Calculated properties

Ge_Zr-C_O in m-ZrO₂ (q = -2, 4-coordinate O site, point group C1) was studied in PBEsol at r2SCAN's lattice, where its bond length C-Ge (at the defect) equals 1.895 Å.